According to a mean-field microkinetic model on RPBE//rev-vdW-DF2 (worse than guessing on published processes), thermal CoSi2 ALD on Si-terminated CoSi2(111) with the amidinate precursor Co(Me-amd)2 pulsed before the co-reactant SiH2Cl2 (doses: 10 Pa for 2 s then 100 Pa for 10 s, with 5 s purges, Me-amd: N,N'-dimethylacetamidinate) (remark: this model missed its lab check; growth from the precursor alone may be false; the precursor already loosens a ligand as it lands; the model has no sink for the precursor's carbon, so any that stays limits growth; saturation is unsure, as dense layers rebuild the surface; no growth of CoSi2, with solid C favoured; that may be false, as this functional puts deposition too far uphill) has a net Co growth per cycle (100 °C) of 0.00 atoms/nm², a net Si growth per cycle (100 °C) of 0.00 atoms/nm², a net Co growth per cycle (200 °C) of 0.00 atoms/nm² and a net Si growth per cycle (200 °C) of 0.00 atoms/nm².